Relaxed structures from a DFT study of interstitial O near the interface of orthorhombic Hf0.5Zr0.5O2(100) on amorphous SiO2

They can include metastable forms and reference structures, such as a clean host or a free molecule. Learned potentials proposed many of the starting structures, and made any amorphous part.

A periodic cell (Hf25O175Si37Zr25), relaxed in r2SCAN:
262
Lattice="11.3069 0 0 0.0483 11.343 0 0 0 25.8547" pbc="T T T"
O 11.18 10.278 0.032
O 2.869 6.019 0.139
O 6.724 1.075 0.152
O 4.938 7.664 0.222
O 9.302 1.881 0.266
O 0.343 6.788 0.298
O 7.26 8.85 0.251
O 4.873 4.124 0.386
O 2.44 10.932 0.364
Zr 2.417 1.849 0.948
Zr 9.111 4.124 0.933
Hf 1.092 4.984 0.942
Hf 3.551 9.315 1.061
Zr 11.292 8.61 1.182
Hf 5.905 2.785 1.346
Zr 4.638 5.848 1.28
Zr 6.831 10.704 1.27
Hf 10.46 0.618 1.431
Hf 8.226 7.403 1.39
O 8.796 10.745 1.733
O 4.25 1.598 1.768
O 10.915 3.689 1.812
O 6.591 6.201 1.84
O 1.86 8.449 1.87
O 7.685 3.324 2.412
O 2.025 3.417 2.433
O 5.319 10.088 2.401
O 0.937 1.093 2.454
O 9.91 7.931 2.55
O 3.195 5.591 2.643
O 8.894 5.614 2.57
O 6.48 1.028 2.737
O 4.159 7.922 2.655
O 11.036 10.241 2.682
O 0.696 6.131 2.919
O 5.284 4.039 2.988
O 7.485 8.676 2.96
O 3.01 10.726 3.011
O 9.784 1.627 3.098
Zr 4.595 0.514 3.615
Zr 0.261 2.86 3.611
Zr 7.059 5.122 3.637
Zr 2.422 7.336 3.615
Zr 9.27 9.702 3.718
Hf 7.947 1.821 4.01
Hf 3.427 4.088 4.007
Hf 10.305 6.308 4.006
Hf 5.652 8.596 3.957
Hf 1.258 10.892 3.977
O 3.493 1.997 4.44
O 10.33 4.247 4.502
O 5.822 6.536 4.454
O 1.245 8.802 4.49
O 8.092 11.107 4.516
O 0.508 1.291 5.026
O 7.294 3.564 5.045
O 5.068 10.345 5.029
O 2.755 5.821 5.112
O 9.574 8.1 5.051
O 1.678 3.565 5.222
O 8.47 5.838 5.212
O 6.189 1.302 5.328
O 3.947 8.087 5.261
O 10.717 10.392 5.271
O 9.169 2.022 5.747
O 4.686 4.26 5.704
O 0.187 6.532 5.704
O 6.967 8.818 5.669
O 2.482 11.088 5.702
Zr 2.316 1.811 6.283
Zr 9.104 4.091 6.293
Zr 4.584 6.352 6.28
Zr 0.079 8.641 6.271
Zr 6.858 10.898 6.288
Hf 10.368 0.645 6.61
Hf 1.367 5.145 6.647
Hf 8.131 7.434 6.587
Hf 3.659 9.687 6.613
Hf 5.857 2.884 6.654
O 6.438 6.247 7.101
O 1.93 8.563 7.127
O 4.15 1.737 7.159
O 10.946 3.995 7.155
O 8.687 10.839 7.167
O 0.83 1.143 7.595
O 9.899 7.966 7.644
O 7.622 3.444 7.705
O 3.148 5.668 7.685
O 5.42 10.234 7.665
O 8.791 5.701 7.845
O 11.048 10.23 7.837
O 1.984 3.418 7.922
O 4.283 7.989 7.874
O 6.526 1.171 7.986
O 0.755 6.288 8.337
O 7.526 8.567 8.327
O 3.072 10.824 8.347
O 9.756 1.784 8.415
O 5.244 3.978 8.409
Zr 0.162 2.917 8.947
Zr 6.958 5.223 8.915
Zr 2.507 7.441 8.879
Zr 9.223 9.759 8.895
Zr 4.751 0.634 8.976
Hf 1.236 10.871 9.14
Hf 10.214 6.446 9.19
Hf 3.434 4.062 9.319
Hf 5.726 8.7 9.296
Hf 7.918 1.948 9.361
O 5.685 6.598 9.689
O 1.271 8.819 9.689
O 10.323 4.399 9.843
O 3.487 1.999 9.855
O 8.293 11.298 9.957
O 0.604 1.244 10.105
O 9.623 8.183 10.248
O 2.735 5.837 10.26
O 5.136 10.438 10.275
O 7.304 3.713 10.386
O 8.42 6.008 10.414
O 10.739 10.405 10.371
O 1.601 3.569 10.616
O 3.892 8.19 10.566
O 6.164 1.447 10.66
O 7.044 8.961 10.94
O 0.074 6.627 11.006
O 9.169 2.231 11.149
O 4.61 4.256 11.092
O 2.373 10.948 11.073
Zr 2.219 1.646 11.465
Zr 8.992 4.291 11.514
Zr 4.481 6.355 11.472
Zr 0.158 8.725 11.463
Hf 10.046 0.465 11.658
Zr 6.777 11.004 11.715
Hf 1.222 5.289 11.845
Hf 8.265 7.594 11.854
O 6.416 6.418 12.155
Hf 3.466 9.521 12.171
Hf 5.766 2.948 12.273
O 1.839 8.457 12.425
O 10.872 4.026 12.507
O 0.336 1.526 12.605
O 8.532 11.11 12.574
O 3.876 1.494 12.654
O 2.955 5.904 12.852
O 9.929 8.236 12.915
O 8.781 5.827 13.015
O 5.178 10.417 13.013
O 11.007 10.407 12.957
O 7.411 3.833 13.236
O 4.633 7.76 13.172
O 6.177 1.204 13.271
O 1.922 3.361 13.276
Si 0.312 2.919 13.4
O 7.306 8.339 13.535
Si 6.127 7.282 13.57
Si 4.692 0.503 13.759
O 4.597 3.681 13.757
O 0.734 5.97 13.751
O 2.965 11.066 13.844
Si 10.341 9.373 14.021
Si 7.794 5.168 14.156
Si 2.202 6.201 14.331
Si 3.158 3.623 14.44
O 3.079 9.717 14.423
O 6.496 6.076 14.628
O 0.342 8.887 14.849
O 11.061 2.728 14.852
O 9.204 9.656 15.133
O 2.762 4.972 15.224
O 2.499 7.491 15.256
Si 1.865 8.962 15.327
O 4.767 0.742 15.403
O 2.867 2.411 15.474
O 8.676 4.99 15.501
O 0.352 0.324 15.976
Si 11.079 1.817 16.18
Si 4.108 1.874 16.37
O 9.51 7.383 16.425
O 9.524 1.641 16.573
O 5.05 3.198 16.581
Si 9.185 8.969 16.617
Si 9.4 5.793 16.72
O 1.763 9.626 16.804
O 10.808 5.053 17.043
Si 0.481 10.565 17.186
O 0.573 2.681 17.286
O 7.502 3.081 17.367
O 7.758 9.155 17.409
O 10.411 9.713 17.404
Si 6.042 3.59 17.793
O 3.658 1.432 17.877
Si 8.732 2.191 17.864
Si 11.11 3.849 18.103
O 8.637 5.601 18.117
O 6.098 5.165 18.194
O 0.669 0.106 18.52
O 8.182 0.917 18.671
O 9.771 3.123 18.702
Si 7.06 8.924 18.885
Si 7.347 5.826 19.029
O 5.571 2.731 19.08
O 5.447 9.06 19.172
O 0.705 4.362 19.313
O 7.317 7.4 19.307
Si 4.238 1.857 19.351
O 1.309 6.927 19.678
O 7.763 9.969 19.894
Si 8.442 0.056 20.005
O 0.626 9.415 19.995
Si 0.29 10.978 20.01
O 4.664 0.525 20.136
O 10.042 11.172 20.26
O 3.296 2.681 20.402
O 7.496 5.083 20.449
Si 1.185 5.462 20.362
O 3.105 8.741 20.458
Si 1.564 8.262 20.564
Si 4.712 8.805 20.619
O 2.646 5.124 20.931
O 1.003 0.471 21.138
O 7.91 0.916 21.235
O 5.094 4.387 21.205
O 5.226 7.452 21.349
Si 3.582 3.929 21.435
O 0.186 5.551 21.638
Si 4.68 0.168 21.721
Si 6.593 4.636 21.712
O 5.112 9.951 21.699
O 1.02 7.989 22.072
O 7.222 3.277 22.29
O 3.256 0.384 22.391
Si 7.209 1.681 22.434
Si 1.693 0.665 22.571
O 5.708 1.099 22.55
Si 0.44 6.652 22.81
O 6.508 5.782 22.857
Si 5.476 7.034 22.898
O 3.391 3.693 23.033
O 1.412 2.15 23.148
O 4.091 6.699 23.643
O 10.39 6.78 23.669
O 6.179 8.236 23.749
O 1.202 10.936 23.67
O 8.074 1.385 23.775
O 1.615 6.248 23.826
Si 2.523 2.867 24.132
Si 2.823 6.966 24.652
O 3.318 1.745 24.961
O 2.658 8.494 25.152
Si 7.922 1.905 25.273
Si 10.188 6.451 25.26
Si 5.877 8.691 25.252
Si 1.129 11.111 25.259
O 1.875 3.598 25.482
O 10.686 4.805 25.511
O 7.435 3.411 25.624
O 5.205 10.118 25.63
O 0.586 1.238 25.779
O 8.639 5.905 25.805
O 9.681 7.995 25.85

A periodic cell (Hf25O175Si37Zr25), relaxed in r2SCAN:
262
Lattice="11.3069 0 0 0.0483 11.343 0 0 0 25.8547" pbc="T T T"
O 9.666 7.999 0.007
O 11.164 10.285 0.014
O 6.712 1.074 0.137
O 2.855 6.02 0.144
O 9.289 1.869 0.246
O 4.924 7.666 0.241
O 0.327 6.789 0.305
O 7.25 8.851 0.279
O 2.415 10.931 0.342
O 4.872 4.129 0.38
Zr 2.405 1.845 0.943
Zr 9.098 4.117 0.922
Hf 1.079 4.979 0.93
Hf 3.539 9.331 1.069
Zr 11.283 8.622 1.177
Hf 5.9 2.784 1.335
Zr 4.63 5.846 1.287
Zr 6.825 10.713 1.268
Hf 10.451 0.621 1.424
Hf 8.223 7.402 1.407
O 8.789 10.747 1.734
O 4.242 1.601 1.761
O 10.903 3.683 1.802
O 6.582 6.204 1.847
O 1.849 8.45 1.868
O 0.927 1.098 2.449
O 7.677 3.327 2.4
O 2.016 3.422 2.423
O 5.315 10.093 2.4
O 8.888 5.614 2.573
O 9.912 7.934 2.556
O 6.474 1.036 2.73
O 3.198 5.595 2.656
O 4.143 7.934 2.664
O 11.03 10.247 2.676
O 0.692 6.122 2.922
O 5.278 4.035 2.985
O 7.483 8.671 2.976
O 3 10.734 3.001
O 9.775 1.631 3.094
Zr 4.593 0.521 3.614
Zr 0.254 2.865 3.606
Zr 7.05 5.125 3.64
Zr 2.41 7.337 3.617
Zr 9.264 9.705 3.721
Hf 7.942 1.824 4.009
Hf 3.422 4.089 4.013
Hf 10.299 6.309 4.007
Hf 5.641 8.599 3.96
Hf 1.25 10.896 3.977
O 3.481 1.996 4.441
O 10.322 4.246 4.5
O 5.812 6.537 4.458
O 1.237 8.808 4.49
O 8.08 11.111 4.51
O 0.5 1.297 5.029
O 7.29 3.565 5.046
O 5.053 10.35 5.022
O 2.747 5.825 5.121
O 9.565 8.103 5.054
O 1.671 3.57 5.223
O 8.464 5.84 5.213
O 6.169 1.307 5.32
O 3.938 8.094 5.268
O 10.711 10.396 5.271
O 4.678 4.261 5.705
O 0.181 6.532 5.708
O 6.952 8.822 5.672
O 2.467 11.094 5.71
O 9.159 2.021 5.751
Zr 2.298 1.818 6.286
Zr 9.104 4.093 6.295
Zr 4.568 6.357 6.285
Zr 0.068 8.645 6.274
Zr 6.847 10.903 6.286
Hf 10.363 0.646 6.616
Hf 8.117 7.439 6.588
Hf 3.643 9.694 6.614
Hf 5.855 2.888 6.657
Hf 1.362 5.149 6.658
O 6.424 6.242 7.102
O 1.921 8.566 7.125
O 4.13 1.747 7.177
O 10.949 3.982 7.155
O 8.68 10.841 7.156
O 0.826 1.144 7.618
O 9.887 7.969 7.639
O 7.623 3.443 7.711
O 3.143 5.672 7.7
O 5.394 10.252 7.651
O 8.773 5.705 7.84
O 11.035 10.236 7.842
O 1.993 3.406 7.933
O 4.272 7.998 7.874
O 6.524 1.176 7.966
O 0.749 6.284 8.343
O 7.507 8.578 8.325
O 9.766 1.755 8.424
O 5.235 3.961 8.415
O 3.05 10.826 8.389
Zr 6.939 5.232 8.913
Zr 2.499 7.464 8.89
Zr 9.204 9.763 8.897
Zr 4.744 0.658 8.964
Zr 0.177 2.905 8.961
Hf 10.201 6.446 9.178
Hf 1.207 10.853 9.171
Hf 7.934 1.932 9.348
Hf 5.699 8.724 9.294
Hf 3.419 4.064 9.351
O 5.698 6.626 9.685
O 1.197 8.799 9.656
O 10.289 4.373 9.792
O 8.223 11.274 9.935
O 3.517 1.978 10.004
O 0.613 1.238 10.164
O 9.596 8.18 10.236
O 5.174 10.486 10.241
O 2.737 5.858 10.26
O 7.305 3.713 10.403
O 8.408 5.996 10.413
O 10.691 10.42 10.395
O 6.179 1.476 10.626
O 1.604 3.584 10.613
O 3.894 8.237 10.571
O 4.661 4.314 11.046
O 11.302 6.578 11.008
O 7.011 8.952 10.959
O 9.171 2.212 11.146
O 2.24 10.847 11.173
Zr 2.184 1.578 11.544
Zr 9.047 4.297 11.494
Zr 4.469 6.433 11.458
Zr 0.118 8.693 11.46
Hf 10.044 0.452 11.735
Zr 6.747 10.972 11.678
Hf 1.258 5.326 11.835
Hf 8.234 7.573 11.856
Hf 5.915 3.053 12.089
O 6.392 6.384 12.175
O 1.816 8.207 12.295
O 10.909 4.043 12.437
Hf 3.318 9.507 12.38
O 8.482 11.127 12.581
O 0.258 1.543 12.719
O 3.03 5.836 12.847
O 9.876 8.221 12.885
O 3.471 1 12.996
O 8.794 5.811 13.028
O 11.003 10.334 12.996
O 6.09 1.268 13.137
O 5.154 10.387 13.095
O 1.961 3.305 13.231
O 7.467 3.803 13.203
O 4.623 7.755 13.22
Si 0.327 2.993 13.409
O 4.588 3.445 13.582
Si 6.114 7.24 13.598
O 7.292 8.296 13.555
Si 4.802 0.504 13.792
O 0.82 5.842 13.779
Si 10.343 9.278 14.062
Si 7.815 5.125 14.155
O 2.644 9.838 14.244
Si 2.292 6.13 14.339
Si 3.213 3.533 14.373
O 6.506 6.014 14.634
O 0.277 8.583 14.823
O 11.159 3.072 14.903
O 9.167 9.548 15.149
O 2.927 4.896 15.18
O 2.537 7.427 15.248
Si 1.819 8.887 15.247
O 4.759 0.632 15.42
O 2.921 2.387 15.481
O 8.656 4.828 15.504
O 0.849 0.737 15.69
O 11.155 11.05 15.814
Si 11.288 2.065 16.159
O 9.293 7.233 16.331
Si 4.129 1.805 16.38
O 9.758 1.751 16.56
O 5.174 3.049 16.572
Si 9.054 8.811 16.595
Si 9.346 5.674 16.717
O 1.665 9.47 16.789
O 10.803 5.059 17.074
Si 0.308 10.254 17.214
O 0.752 2.821 17.347
O 7.605 2.939 17.447
O 7.626 9.085 17.353
O 10.291 9.357 17.518
Si 6.128 3.439 17.819
O 3.648 1.395 17.883
Si 8.915 2.131 17.883
O 8.633 5.485 18.14
Si 11.177 3.905 18.166
O 6.124 5.016 18.218
O 0.419 0.027 18.396
O 8.47 0.781 18.63
O 9.891 3.089 18.766
Si 7.024 8.865 18.865
Si 7.342 5.747 19.036
O 5.621 2.586 19.096
O 7.278 7.329 19.244
O 5.434 9.031 19.223
Si 4.236 1.794 19.361
O 0.748 4.425 19.374
O 1.407 6.949 19.734
O 7.794 9.899 19.841
O 0.776 9.444 19.901
Si 0.293 10.965 19.972
Si 8.563 11.302 20.014
O 4.587 0.441 20.145
O 3.324 2.667 20.402
Si 1.247 5.498 20.426
O 10.076 11.019 20.443
O 7.526 5.084 20.489
Si 1.611 8.292 20.61
O 3.156 8.742 20.62
Si 4.763 8.786 20.698
O 1.067 0.497 21.041
O 2.693 5.117 20.994
O 7.88 0.873 21.165
O 5.14 4.338 21.201
Si 3.625 3.901 21.448
O 5.294 7.424 21.394
Si 4.678 0.136 21.738
Si 6.626 4.602 21.737
O 0.211 5.597 21.667
O 5.197 9.943 21.756
O 0.942 8.07 22.075
O 7.281 3.24 22.278
O 3.254 0.321 22.42
Si 7.224 1.643 22.396
Si 1.693 0.662 22.523
O 5.699 1.122 22.511
Si 0.421 6.714 22.826
O 6.515 5.719 22.908
Si 5.507 6.99 22.943
O 3.444 3.662 23.047
O 1.438 2.155 23.1
O 1.148 10.965 23.631
O 4.105 6.683 23.669
O 10.369 6.804 23.681
O 8.064 1.333 23.753
O 1.614 6.314 23.818
O 6.213 8.19 23.791
Si 2.531 2.853 24.121
Si 2.832 6.979 24.665
O 3.306 1.726 24.96
Si 7.913 1.891 25.245
O 2.667 8.508 25.156
Si 1.106 11.123 25.229
Si 10.174 6.456 25.268
Si 5.875 8.682 25.274
O 1.872 3.596 25.46
O 10.676 4.807 25.5
O 7.434 3.401 25.594
O 5.201 10.114 25.627
O 0.573 1.248 25.768
O 8.628 5.905 25.812

A periodic cell (Hf25O175Si37Zr25), relaxed in r2SCAN:
262
Lattice="11.3069 0 0 0.0483 11.343 0 0 0 25.8547" pbc="T T T"
O 9.677 8.001 0.022
O 11.185 10.277 0.03
O 6.732 1.061 0.139
O 2.872 6.016 0.174
O 4.939 7.649 0.226
O 9.303 1.869 0.264
O 0.33 6.781 0.337
O 7.255 8.838 0.255
O 4.875 4.112 0.401
O 2.441 10.927 0.385
Zr 9.109 4.117 0.934
Hf 1.086 4.971 0.944
Zr 2.422 1.844 0.957
Hf 3.551 9.309 1.077
Zr 11.293 8.615 1.194
Hf 5.912 2.77 1.35
Zr 4.644 5.838 1.295
Zr 6.833 10.696 1.27
Hf 10.461 0.611 1.434
Hf 8.227 7.4 1.406
O 8.799 10.733 1.735
O 4.254 1.586 1.778
O 10.913 3.675 1.819
O 6.595 6.189 1.854
O 1.858 8.439 1.888
O 7.691 3.313 2.419
O 2.025 3.411 2.439
O 5.323 10.082 2.409
O 0.936 1.087 2.474
O 8.898 5.602 2.576
O 9.916 7.921 2.566
O 6.488 1.019 2.732
O 3.217 5.58 2.673
O 4.161 7.911 2.656
O 11.037 10.236 2.685
O 0.704 6.105 2.94
O 5.291 4.011 3.004
O 7.485 8.665 2.968
O 3.009 10.713 3.033
O 9.786 1.611 3.111
Zr 4.603 0.505 3.622
Zr 0.263 2.848 3.618
Zr 7.06 5.105 3.645
Zr 2.424 7.32 3.622
Zr 9.272 9.691 3.725
Hf 7.949 1.804 4.016
Hf 3.427 4.069 4.021
Hf 10.305 6.292 4.012
Hf 5.648 8.583 3.96
Hf 1.254 10.882 3.989
O 3.478 1.972 4.456
O 10.323 4.224 4.512
O 5.818 6.519 4.462
O 1.237 8.788 4.494
O 8.078 11.089 4.515
O 5.056 10.327 5.032
O 0.501 1.283 5.064
O 7.295 3.544 5.061
O 2.749 5.803 5.131
O 9.569 8.084 5.059
O 1.673 3.549 5.227
O 8.469 5.817 5.213
O 6.169 1.284 5.316
O 3.939 8.07 5.254
O 10.707 10.382 5.269
O 4.683 4.237 5.712
O 0.174 6.504 5.719
O 6.959 8.797 5.67
O 2.454 11.069 5.729
O 9.157 1.992 5.767
Zr 2.3 1.796 6.297
Zr 9.111 4.068 6.298
Zr 4.573 6.336 6.281
Zr 0.078 8.624 6.27
Zr 6.848 10.878 6.282
Hf 10.371 0.625 6.633
Hf 8.121 7.411 6.584
Hf 3.634 9.662 6.614
Hf 5.86 2.865 6.653
Hf 1.36 5.123 6.661
O 6.432 6.215 7.1
O 1.93 8.503 7.111
O 4.141 1.713 7.164
O 10.948 3.946 7.172
O 8.686 10.811 7.163
O 9.894 7.94 7.645
O 0.831 1.124 7.679
O 7.629 3.412 7.727
O 3.15 5.634 7.701
O 5.395 10.211 7.65
O 8.783 5.672 7.837
O 11.066 10.205 7.817
O 1.993 3.378 7.919
O 4.275 7.956 7.86
O 6.529 1.127 7.957
O 7.512 8.543 8.32
O 9.76 1.72 8.445
O 5.248 3.933 8.411
O 0.749 6.243 8.352
O 3.04 10.785 8.371
Zr 4.741 0.611 8.939
Zr 6.949 5.205 8.915
Zr 2.499 7.428 8.889
Zr 9.237 9.709 8.859
Zr 0.181 2.866 8.976
Hf 10.203 6.397 9.189
Hf 1.205 10.854 9.204
Hf 7.903 1.928 9.347
Hf 3.425 4.057 9.319
Hf 5.7 8.672 9.28
O 5.69 6.58 9.68
O 1.225 8.785 9.653
O 10.289 4.321 9.819
O 3.51 1.955 9.915
O 8.279 11.255 9.98
O 9.585 8.133 10.233
O 5.132 10.429 10.24
O 0.546 1.228 10.292
O 2.726 5.821 10.26
O 10.701 10.348 10.322
O 7.274 3.707 10.429
O 8.412 5.952 10.41
O 3.888 8.181 10.546
O 6.145 1.44 10.61
O 1.62 3.544 10.581
O 6.974 8.904 10.946
O 11.303 6.517 11.016
O 9.064 2.175 11.133
O 4.627 4.262 11.051
O 2.335 10.881 11.111
Zr 0.112 8.642 11.44
Zr 2.258 1.607 11.485
Zr 9.052 4.25 11.516
Zr 4.459 6.384 11.457
Hf 9.813 0.332 11.612
Zr 6.666 10.935 11.664
Hf 8.229 7.542 11.844
Hf 1.248 5.245 11.866
Hf 5.92 3.058 12.134
O 6.387 6.33 12.174
O 1.817 8.248 12.285
Hf 3.356 9.492 12.29
O 10.938 3.894 12.468
O 8.387 10.918 12.582
O 2.993 5.864 12.838
O 3.548 1.124 12.947
O 9.882 8.159 12.895
O 10.95 10.301 12.852
O 8.809 5.787 12.995
O 0.735 1.286 13.14
O 6.132 1.274 13.146
O 5.132 10.422 13.098
O 10.55 1.476 13.235
O 1.948 3.391 13.217
O 4.637 7.746 13.188
O 7.492 3.793 13.261
Si 0.322 2.886 13.533
O 7.297 8.258 13.541
O 4.601 3.516 13.612
Si 6.115 7.208 13.588
Si 4.815 0.55 13.796
O 0.776 5.883 13.767
Si 10.312 9.306 13.988
O 2.697 9.919 14.136
Si 7.854 5.147 14.171
Si 2.248 6.176 14.327
Si 3.191 3.59 14.367
O 6.519 6.003 14.64
O 0.294 8.796 14.801
O 0.076 3.013 15.084
O 9.19 9.631 15.108
O 2.9 4.957 15.177
O 2.507 7.507 15.18
Si 1.863 9 15.156
O 4.768 0.718 15.418
O 2.884 2.414 15.447
O 8.763 5.013 15.498
O 0.401 0.424 16.013
Si 11.181 1.927 16.266
Si 4.103 1.891 16.364
O 9.586 1.799 16.537
O 5.061 3.206 16.547
O 9.571 7.398 16.457
Si 9.232 8.987 16.612
Si 9.448 5.811 16.747
O 1.787 9.63 16.666
O 10.83 5.055 17.137
Si 0.561 10.579 17.136
O 7.497 3.135 17.325
O 7.805 9.165 17.416
O 10.455 9.772 17.359
O 0.599 2.659 17.512
Si 8.732 2.252 17.829
Si 6.037 3.626 17.768
O 3.657 1.455 17.867
O 8.615 5.633 18.103
Si 11.091 3.862 18.222
O 6.081 5.2 18.18
O 0.838 0.003 18.524
O 8.159 0.95 18.585
O 9.712 3.162 18.759
Si 7.088 8.957 18.887
Si 7.333 5.859 19.019
O 5.565 2.766 19.054
O 5.471 9.098 19.172
Si 4.238 1.887 19.339
O 7.318 7.43 19.326
O 0.661 4.379 19.439
O 1.324 6.949 19.733
Si 8.463 0.122 19.935
O 7.797 10.022 19.878
Si 0.322 10.976 19.99
O 4.674 0.558 20.123
O 0.534 9.395 20.106
O 10.079 11.296 20.123
O 3.294 2.707 20.393
O 7.484 5.103 20.433
Si 1.186 5.495 20.435
O 3.091 8.82 20.43
Si 1.568 8.293 20.608
Si 4.704 8.844 20.604
O 2.648 5.144 20.992
O 1.014 0.461 21.144
O 7.954 0.986 21.181
O 5.098 4.385 21.211
O 5.175 7.479 21.347
Si 3.587 3.934 21.449
Si 4.698 0.198 21.706
Si 6.597 4.658 21.705
O 0.182 5.594 21.701
O 5.119 9.98 21.69
O 1.113 7.996 22.143
O 7.244 3.312 22.296
O 3.28 0.426 22.389
Si 7.245 1.711 22.403
O 5.748 1.119 22.52
Si 1.709 0.668 22.57
O 6.501 5.815 22.837
Si 0.463 6.684 22.865
Si 5.454 7.053 22.889
O 3.411 3.675 23.046
O 1.414 2.149 23.157
O 4.083 6.695 23.655
O 10.404 6.83 23.706
O 6.155 8.253 23.745
O 1.236 10.937 23.678
O 8.092 1.398 23.756
O 1.61 6.228 23.891
Si 2.529 2.859 24.139
Si 2.831 6.959 24.682
O 3.32 1.736 24.975
O 2.656 8.488 25.177
Si 7.927 1.897 25.261
Si 10.186 6.458 25.282
Si 5.871 8.684 25.257
Si 1.14 11.109 25.265
O 1.881 3.592 25.489
O 10.683 4.803 25.514
O 7.439 3.401 25.627
O 5.199 10.109 25.645
O 0.593 1.234 25.792
O 8.638 5.905 25.815
